Computed values

1. monoclinic CaCdNb$_4$O$_{12}$ (space group No. 12), -0.5% uniaxial strain along [010]: DFT (r2SCAN) elastic strain energy 0.201 meV per atom, stress along the uniaxial loading direction (positive for tension) -0.913 GPa
2. orthorhombic Al$_3$Ir$_3$NbTa$_2$ (space group No. 38): TM (remark: doubtful: it includes the strain energy of another functional's geometry) E$_{form}$ -0.64 eV per atom
3. rhombohedral AuO$_2$Rh (space group No. 166), +5.4% shear strain between [1-100] and [0001]: BLYP elastic strain energy 3.435 meV per atom, shear stress σ$_s$ 1.489 GPa
4. cubic CaGaIrTi (space group No. 216): DFT (LDA) m$_h$* (harmonic average over directions) 0.958 m_0